Simulation summary

Formula  Case  Functional  Remark  Result
In-Ga-Zn oxide (amorphous, 1:4:1 metal atomic ratio)  O atom (bonded to 3 Ga; 2.53 Å from the defect) at interstitial H (charge +1; as a hydroxyl; nearest metals Ga at 2.5 Å, Ga at 2.5 Å, Ga at 2.8 Å, Ga at 2.8 Å and In at 3.0 Å)  r2SCAN  not checked against measurements; a learned potential made the glass; without the cell's charged background, about 0.2 eV higher per unit of positive charge; with the core hole its sign may differ  initial-state O 1s binding-energy shift (relative to its element's mean in the defect-free film) 0.17 eV; initial-state O 1s binding-energy shift (relative to the same atom without the defect) 0.23 eV
reaction Si(OH)$_2$(CH$_3$)(OSiH$_3$) + S(O)$_2$(OH)(OOH) → Si(OH)$_2$(OCH$_3$)(OSiH$_3$) + H$_2$SO$_4$ in aqueous solution  undissociated molecules at 1 mol/L in pure water, no explicit solvent  ωB97M-V/C-PCM//B3LYP-D4  checked against only a few measurements  Gibbs energy of reaction at 25 °C -349.8 kJ/mol
Si vacancy with added 2 H near the interface of SiO2 on the polar faces of 4H-SiC  0.7 Å into the 4H-SiC from interface 1, the Si face, (0001), of 4H-SiC against SiO2  HSE06  one site in one model; this method missed its lab check  transition level above valence band of 4H-SiC (-1/-2) 1.85 eV
a-InGaZnO$_4$ obtained at a quenching rate of 270 K ps⁻¹  O atom (bonded to 2 Ga and 1 Zn; 3.24 Å from the defect) at an O vacancy with one H 4.0 Å away (charge -1; as H on metal; the missing O was bonded to 2 In and 1 Ga; the metals nearest to the vacant site are Zn at 1.7 Å, In at 2.0 Å, In at 2.5 Å, Zn at 3.0 Å and Ga at 3.5 Å)  r2SCAN  not checked against measurements; a learned potential made the glass; it may ionize in a larger cell; metals trap two of the electrons, and in HSE06 such forms are almost never as stable as charge +1; without the cell's charged background, about 0.2 eV higher per unit of positive charge; with the core hole its sign may differ  initial-state O 1s binding-energy shift (relative to its element's mean in the defect-free film) -0.13 eV; initial-state O 1s binding-energy shift (relative to the same atom without the defect) 0.10 eV